FeSr2AsO6 (space group Fm-3m) by HSE06 hybrid DFT -> optical permittivity ε_opt 4.53, RI 2.13, birefringence magnitude 0.000, sub-bandgap reflectance 0.130, clamped-ion polarisability 14.7 Å³ per formula unit
Mn2SrBa4O9 (space group P321) by r2SCAN+U and HSE06 -> optical permittivity ε_opt 4.27, ionic dielectric constant 11.7, RI 2.07, birefringence magnitude 0.115, sub-bandgap reflectance 0.121, clamped-ion polarisability 31.0 Å³ per formula unit
YLiP4O12 (space group C2/c) by HSE06 hybrid DFT -> optical permittivity ε_opt 2.54, RI 1.59, birefringence magnitude 0.021, sub-bandgap reflectance 0.053, clamped-ion polarisability 17.9 Å³ per formula unit
Fe2P2O7 (space group P-1) by HSE06 hybrid DFT -> optical permittivity ε_opt 2.99, RI 1.73, birefringence magnitude 0.030, sub-bandgap reflectance 0.071, clamped-ion polarisability 11.7 Å³ per formula unit
Zr2HfS6 (space group C2/m) by HSE06 hybrid DFT -> optical permittivity ε_opt 7.20, RI 2.68, birefringence magnitude 0.736, sub-bandgap reflectance 0.209, clamped-ion polarisability 32.9 Å³ per formula unit
monoclinic YLiO2 (space group P2_1/c) by HSE06 hybrid DFT -> optical permittivity ε_opt 3.29, RI 1.82, birefringence magnitude 0.025, sub-bandgap reflectance 0.084, clamped-ion polarisability 5.36 Å³ per formula unit
Mo7La7O30 (space group R-3) by PBEsol+U -> optical permittivity ε_opt 5.89, ionic dielectric constant 23.0, RI 2.43, birefringence magnitude 0.192, sub-bandgap reflectance 0.174, clamped-ion polarisability 83.9 Å³ per formula unit
RhLaBa3O6 (space group R-3c) by HSE06 hybrid DFT -> optical permittivity ε_opt 4.41, RI 2.10, birefringence magnitude 0.126, sub-bandgap reflectance 0.126, clamped-ion polarisability 23.4 Å³ per formula unit